DFT results

[revTPSS] Ti-Nb-Mn compound Ti3NbMn4 (space group #47): average DOS within approximately ±0.2 eV of the Fermi level = 0.967 states/eV per atom
[DFT-LDA] Nb4Cr2IrRh (space group P4/mmm): average DOS within approximately ±0.2 eV of the Fermi level = 0.719 states/eV per atom
[N12] Co2Ga2Ge (cobalt gallium germanide) (space group #164), (0001) in-plane biaxial strain of -1%: average DOS within approximately ±0.2 eV of the Fermi level = 0.612 states/eV per atom, strain-induced change in total energy = 2.699 meV per atom, ⟨σ_∥⟩ (tension positive) = -3.102 GPa
[r2SCAN-L] SrNiZnSi (strontium nickel zinc silicide) (space group #160): average DOS within approximately ±0.2 eV of the Fermi level = 0.562 states/eV per atom, average Fermi velocity = 4.676 10⁵ m/s
[DFT-LDA] Ge1 O1 Rb1 (space group #139), pressurized to 3 GPa: average DOS within approximately ±0.2 eV of the Fermi level = 0.221 states/eV per atom
[r2SCAN meta-GGA] Ti6CoS2 (titanium cobalt sulfide) (space group #189): average DOS within approximately ±0.2 eV of the Fermi level = 0.600 states/eV per atom
[r2SCAN meta-GGA] YCoIr4 (space group Cmmm): average DOS within approximately ±0.2 eV of the Fermi level = 1.248 states/eV per atom
[AM05] Y2Cu2Ga (space group Cmmm): average DOS within approximately ±0.2 eV of the Fermi level = 0.711 states/eV per atom
[LDA (VWN)] Cu3Au-type PtCu3: average DOS within approximately ±0.2 eV of the Fermi level = 0.474 states/eV per atom
[WC] SnSb3 (tin antimonide) (space group #139): average DOS within approximately ±0.2 eV of the Fermi level = 0.501 states/eV per atom
[DFT (PBEsol)] Lu-Co-Ga compound LuCo2Ga2 (space group #139): average DOS within approximately ±0.2 eV of the Fermi level = 0.599 states/eV per atom
[TM] ordered Mo0.5W0.5Ge2 (space group #65): average DOS within approximately ±0.2 eV of the Fermi level = 0.217 states/eV per atom
[r2SCAN+SOC] Ni2AuIn2 (space group P3m1): average DOS within approximately ±0.2 eV of the Fermi level = 0.503 states/eV per atom
[DFT-LDA] IrRhGe4 (iridium rhodium germanide) (space group #123): average DOS within approximately ±0.2 eV of the Fermi level = 0.424 states/eV per atom
[mBEEF] Cu4In2SnSb (space group Pm): average DOS within approximately ±0.2 eV of the Fermi level = 0.325 states/eV per atom
[r2SCAN meta-GGA] Hf-Ti-Mn-Ir compound Hf2Ti2Mn3Ir (space group #47), (100) in-plane biaxial strain of +0.8% (remark: doubtful): average DOS within approximately ±0.2 eV of the Fermi level = 0.655 states/eV per atom, spin polarization near E_F = -73.08 %, maximum atom-resolved spin moment = 1.170 μ_B
[HSE06 hybrid DFT] GeSi2C2Sn (space group I-4m2): average DOS within approximately ±0.2 eV of the Fermi level = 0.032 states/eV per atom
[AM05] Pd2B (palladium boride) (space group #58): average DOS within approximately ±0.2 eV of the Fermi level = 0.278 states/eV per atom
[vdW-DF2] Ni2S (nickel sulfide) (space group #63): average DOS within approximately ±0.2 eV of the Fermi level = 1.136 states/eV per atom
[MGGAC] RuPtP (ruthenium platinum phosphide) (space group #216): average DOS within approximately ±0.2 eV of the Fermi level = 0.323 states/eV per atom, average Fermi velocity = 8.859 10⁵ m/s
[r2SCAN+SOC] W3In (space group P4/mmm): average DOS within approximately ±0.2 eV of the Fermi level = 0.533 states/eV per atom
[r2SCAN meta-GGA] C2 Se1 Sn1 Zr4 (space group #187): average DOS within approximately ±0.2 eV of the Fermi level = 0.343 states/eV per atom, modulus of rigidity (Hill average) = 95.26 GPa, Hill Young's modulus E_H = 234.1 GPa, stiffness matrix element C11 = 255.2 GPa, stiffness matrix element C12 = 78.82 GPa, stiffness matrix element C13 = 88.35 GPa
[r2SCAN meta-GGA] YbPt2 (space group Fd-3m) (remark: doubtful: two programs disagree under PBEsol): average DOS within approximately ±0.2 eV of the Fermi level = 0.708 states/eV per atom
[DFT (PBEsol)] Fe-Co-Pd compound Fe3Co4Pd (space group #6), +1.5% (001) biaxial strain, out-of-plane dimension fixed: average DOS within approximately ±0.2 eV of the Fermi level = 0.888 states/eV per atom, spin polarization near E_F = -67.33 %, maximum atom-resolved spin moment = 2.698 μ_B, ⟨σ_∥⟩ (tension positive) = 6.180 GPa
[DFT (PBEsol)] NiGe (nickel germanide) (space group #198), +1% [111] uniaxial strain (remark: doubtful: the average over energy may be far from the value at the Fermi level itself, and can even change the other way): average DOS within approximately ±0.2 eV of the Fermi level = 0.413 states/eV per atom
[AM05] epsilon-Fe2N-type W2C, (11-20) in-plane biaxial strain of +2%: average DOS within approximately ±0.2 eV of the Fermi level = 0.591 states/eV per atom, strain-induced change in total energy = 18.55 meV per atom, ⟨σ_∥⟩ (tension positive) = 11.81 GPa
[HISS] Mn-Fe-Co-Pt compound MnFe2Co4Pt2 (space group #156), (0001) in-plane biaxial strain of +2% (remark: doubtful: the cells may be in different spin or electronic states, so their differences needn't come from the stated change): average DOS within approximately ±0.2 eV of the Fermi level = 0.256 states/eV per atom, spin polarization near E_F = -17.15 %, maximum atom-resolved spin moment = 3.902 μ_B
[mBEEF] Mn2CrS6 (space group C2/m): average DOS within approximately ±0.2 eV of the Fermi level = 0.273 states/eV per atom, spin polarization near E_F = 70.44 %, maximum atom-resolved spin moment = 3.175 μ_B
[SOGGA] Ba-Cd compound Ba5Cd (space group #12): average DOS within approximately ±0.2 eV of the Fermi level = 1.277 states/eV per atom
[HSE03] Fe-Ni compound FeNi3 (space group #139): average DOS within approximately ±0.2 eV of the Fermi level = 0.334 states/eV per atom, spin polarization near E_F = -34.76 %, maximum atom-resolved spin moment = 3.450 μ_B [lab value: FeNi3 (Cu3Au type, Pm-3m): ordered moment 2.97 μB (for Fe, ordered, neutron diffraction)]
[rVV10] Fe-Co-Pd compound FeCoPd6 (space group #123): average DOS within approximately ±0.2 eV of the Fermi level = 1.170 states/eV per atom, spin polarization near E_F = -59.78 %, modulus of rigidity (Hill average) = 62.34 GPa, Hill Young's modulus E_H = 166.0 GPa, stiffness matrix element C11 = 213.6 GPa, stiffness matrix element C12 = 138.0 GPa
[TM] Cs3RuO4 (cesium ruthenium oxide) (space group #139): average DOS within approximately ±0.2 eV of the Fermi level = 0.645 states/eV per atom, spin polarization near E_F = 99.98 %, maximum atom-resolved spin moment = 0.615 μ_B